In₂BiSe₄ (P4/nnc) | SevenNet-l3i5 (machine-learned potential) | formation energy: -0.5 eV/atom
HfZrO₄ (R-3m) | r2SCAN (remark: doubtful: it includes the strain energy of another functional's geometry) | formation energy: -3.8 eV/atom
LuSe (F-43m) | PBEsol | formation energy: -1.2 eV/atom
TiZr₄N₅ (Immm) | vdW-DF-cx (remark: doubtful: it includes the strain energy of another functional's geometry) | formation energy: -2.2 eV/atom
Zr₂V₃W₄Mo (Cmm2) | PBEsol | formation energy: 0.0 eV/atom
Ga₂AlAs₃ (Cm) | PET-OMat-S (machine-learned potential) | formation energy: -0.4 eV/atom
HfWCSi (R3m) | PBE (remark: doubtful: it includes the strain energy of another functional's geometry) | formation energy: -0.4 eV/atom
SbBN₂ (Amm2) | LDA (remark: doubtful: it includes the strain energy of another functional's geometry) | formation energy: -0.4 eV/atom
RbBaInP₂ (P-4m2) | PBE | formation energy: -0.4 eV/atom
Ga₄NAs₂Sb (Pmm2) | AM05 (remark: doubtful: it includes the strain energy of another functional's geometry) | formation energy: -0.1 eV/atom
V₂NbTa₂C₅ (Imm2) | r2SCAN | formation energy: -0.6 eV/atom
Al₂PAs (Cm) | vdW-DF (remark: doubtful: it includes the strain energy of another functional's geometry) | formation energy: -0.7 eV/atom